formula; symmetry; functional; energy of mixing from GeTe and GeSe in the R3m structure [meV/atom]
Ge2TeSe; Pm; PBE; 15.50